{"formula": "V_Si near the SiO2/4H-SiC(1-100) interface", "case": "4H-SiC, 1.1 Å in from interface 2, bonding 3 C + 1 O", "xc": "r2SCAN meta-GGA", "remark": "one site in one model; the defect moves or rebonds away from this site; the same calculation in HSE06 missed its lab check", "thermodynamic charge-state transition energy (+2/+1) measured from the valence band top of 4H-SiC [eV]": 0.94, "thermodynamic charge-state transition energy (+1/0) measured from the valence band top of 4H-SiC [eV]": 1.43}